First-principles data

La3ZnAl3Ge2 in P-62m; r2SCAN meta-GGA; formation energy -0.7 eV/atom
Ba₂Pd₇ZnP₃ in #119; r2SCAN meta-GGA; formation energy -0.8 eV/atom